When Ir-193 Mossbauer data on Ba2Ir12Si7 (P-6, hexagonal) is calculated with r2SCAN meta-GGA, the mean isomer shift against Ir metal is -0.52 mm/s. We ran r2SCAN meta-GGA on Ir-193 Mossbauer data on Ca3Ir4Al7 (C2/m, monoclinic) and found that its mean isomer shift against Ir metal is 1.45 mm/s. When Ir-193 Mossbauer data on FeIr2 (C2/m, monoclinic) is calculated with r2SCAN meta-GGA, the mean isomer shift against Ir metal is 0.38 mm/s. When the 193Ir Mössbauer spectrum of Y4Ir7Ga6 (Im-3m) is calculated with r2SCAN meta-GGA, the mean isomer shift against Ir metal is 0.16 mm/s. We ran r2SCAN meta-GGA on the 193Ir Mössbauer spectrum of Hf2CoIrSb2 (Pm) and found that its mean isomer shift against Ir metal is 0.52 mm/s. When Ir-193 Mossbauer data on Nb3Rh2Ir3 (Pmmm, orthorhombic) is calculated with r2SCAN meta-GGA, the mean isomer shift against Ir metal is 0.98 mm/s. When Ir-193 Mossbauer data on Y4Ir3Cu (P4/mmm, tetragonal) is calculated with r2SCAN meta-GGA, the mean isomer shift against Ir metal is 1.62 mm/s. We ran r2SCAN meta-GGA on Ir-193 Mossbauer data on La6RhIr2N (R3, rhombohedral) and found that its mean isomer shift against Ir metal is 3.35 mm/s.